DFT results

HSE06 predicts that Pt on Ge's site in diamond-cubic Ge in Fd-3m (at the measured lattice, charge +1, spin 1/2, about C3v symmetry, nucleus: Ge with 4 Ge at 2.44 to 2.46 Å, 4.05 Å from the atom with the most spin, mean of 3 alike) (remark: sensitive to the k-mesh; rough, as it's sensitive to the k-mesh; the isotropic part lacks core polarization) has a principal HFCC A(⁷³Ge), smallest in magnitude of -17.6 MHz, a ⁷³Ge principal hyperfine coupling constant of intermediate magnitude of -18.1 MHz and a germanium-73 hyperfine interaction along the principal axis of strongest coupling of -23.8 MHz. HSE06 gives the complex formed by Al replacing Ge and Si replacing Ge in α-quartz germania in P3_121, No. 152 (charge 0, spin 1/2, about C1 symmetry, nucleus: Ge with 4 O at 1.72 to 1.75 Å, 3.96 Å from the atom with the most spin) (remark: HSE06, which gave the structure, may spread the hole too far; the isotropic part lacks core polarization) a principal HFCC A(⁷³Ge), smallest in magnitude of 3.44 MHz, a ⁷³Ge principal hyperfine coupling constant of intermediate magnitude of 3.74 MHz and a germanium-73 hyperfine interaction along the principal axis of strongest coupling of 3.83 MHz.